rhombohedral B4C (R-3m): calculated and measured properties

### Lattice constant c
| source | value | notes |
|---|---|---|
| RPBE | 12.18 Å | calculated |
| PBE+D3 | 12.03 Å | calculated |
| DFT (PBEsol) | 12.06 Å | calculated |
| DFT-LDA | 11.96 Å | calculated |
| HSE06+D3 | 11.97 Å | calculated |
| HSE06 hybrid DFT | 12.03 Å | calculated |
| DFT (PBE) | 12.11 Å | calculated |
| r²SCAN0 | 12.02 Å | calculated |
| revTPSS | 12.07 Å | calculated |
| LAK | 12.12 Å | calculated |
| rVV10 | 12.11 Å | calculated |
| rev-vdW-DF2 | 12.09 Å | calculated |
| r2SCAN meta-GGA | 12.08 Å | calculated |
| PBE0 | 12.04 Å | calculated |
| measured | 12.12 Å | rhombohedral, hexagonal axis |
| measured | 12.1 Å | - |
| measured | 12.07 Å | - |
| measured | 12.144 Å | rhombohedral |

### Lattice thermal conductivity at 300 K
| source | value | notes |
|---|---|---|
| r2SCAN meta-GGA | 170 W/(m K) | calculated |
| measured | 28.8 W/(m K) | thermal conductivity, ceramic, 298 K |
| measured | 28 W/(m K) | thermal conductivity, ceramic, 303 to 373 K |

### Lattice constant a
| source | value | notes |
|---|---|---|
| HSE06 hybrid DFT | 5.616 Å | calculated |
| DFT (PBE) | 5.642 Å | calculated |
| rVV10 | 5.651 Å | calculated |
| BEEF-vdW | 5.647 Å | calculated |
| DFT (PBEsol) | 5.617 Å | calculated |
| AM05 | 5.617 Å | calculated |
| B3LYP | 5.643 Å | calculated |
| DFT-LDA | 5.573 Å | calculated |
| r²SCAN+D4 | 5.62 Å | calculated |
| r2SCAN meta-GGA | 5.632 Å | calculated |
| vdW-DF-cx | 5.642 Å | calculated |
| PBE0 | 5.616 Å | calculated |
| vdW-DF3-opt2 | 5.629 Å | calculated |
| r²SCAN+rVV10 | 5.628 Å | calculated |
| measured | 5.6 Å | - |
| measured | 5.599 Å | rhombohedral |
| measured | 5.61 Å | hR15 |
| measured | 5.598 Å | boron carbide type |